- KNpF8 in No. 129: r²SCAN electrons per atom (filled shells, K 3p) 6.0, band centre from the valence band top (filled shells, K 3p) -8.91 eV, electrons per atom (filled shells, Np 6d) 1.3, band centre from the valence band top (filled shells, Np 6d) -3.13 eV, electrons per atom (filled shells, Np 5f) 3.2, band centre from the valence band top (filled shells, Np 5f) -2.19 eV
- PbFeBr5 in No. 15: r2SCAN+U+rVV10 net magnetic moment 0.00 μB per atom
- Sr2Pd3GaSn4 in No. 115: r²SCAN quadrupole coupling size (Ga) 18.6 MHz, highest NQR line (Ga) 9.31 MHz
- ordered Hf0.25Zr0.75 in No. 44: r²SCAN wavelength (dip in reflectance) 740 nm, reflectance (dip in reflectance) 59 %
- NbRuPd in No. 63: r²SCAN absorption of a small sphere in water (400 to 700 nm) 7.2 μm²/μm³, absorption of a small sphere in water (700 to 1350 nm) 3.0 μm²/μm³
- Ir4ZnAl3 in No. 47: r²SCAN elastic constant (C44) 116 GPa, elastic constant (C55) 141 GPa, elastic constant (C66) 142 GPa
- ScTaGe in No. 129: r²SCAN states at the Fermi level 0.45 per eV per atom
- HoNiAl2 in No. 63: r²SCAN elastic constant (C11) 189 GPa, elastic constant (C12) 64.3 GPa, elastic constant (C13) 88.6 GPa, elastic constant (C22) 147 GPa, elastic constant (C23) 52.3 GPa, elastic constant (C33) 174 GPa